DFT results

Within MS2, the (112̄0) surface of ordered Ga₀.₄Al₀.₆Sb in Cm (8.7 Å thick film) is found to have a CBM depth below vacuum of 4.07 eV.